Computed values

1. platinum dialuminide [Fm-3m, No. 225], O bound to the Al vacancy: r2SCAN+rVV10 on rescaled r2SCAN geometries (remark: not checked against measurements; a lower, broken-up form of the interstitial isn't counted) log10 of the vacancies per host atom needed to trap half of the O (100 °C) -14.1, log10 of the vacancies per host atom needed to trap half of the O (400 °C) -7.9, log10 of the vacancies per host atom needed to trap half of the O (800 °C) -5.0
2. β-silicon nitride, Hf-P pair (Hf_Si–P_Si), charge -1, C1 but nearly Cs symmetry, local vibrational mode: the only one, mostly of atoms other than the defect's P, in a phonon gap: RPBE at r2SCAN's lattice (remark: its lab check passed, but had no case like this; the structure may be metastable in r2SCAN) harmonic wavenumber 774 cm-1
3. reaction Ru(PhEt)(chd)(g) + 22 O3(g) → Ru(s) + C6H6(g) + 8 CO2(g) + 22 O2(g) + 6 H2O(g), PhEt: ethylbenzene, chd: 1,3-cyclohexadiene: r2SCAN+rVV10//rev-vdW-DF2 (remark: this method missed its lab check, putting depositions too far uphill) electronic reaction energy -85.16 eV, reaction free energy with each gas at 1 bar (200 °C) -94.62 eV, reaction free energy with each gas at 1 bar (300 °C) -96.66 eV, reaction free energy with each gas at 1 bar (400 °C) -98.66 eV
4. Cl substituting for Sc at the Σ5 (310)[001] symmetric tilt grain boundary in L12 Al3Sc, one solute atom per 1.06 nm²: r²SCAN (remark: not checked against measurements) Rice-Wang change in the work of separation per solute atom (negative if embrittling) (solute at its most stable site on either fracture surface) -3.04 eV, change in the work of separation per area (solute at its most stable site on either fracture surface) -0.46 J/m², free-surface segregation energy from a substitutional site in bulk Al3Sc (negative if bound) (solute at its most stable site on either fracture surface) -5.01 eV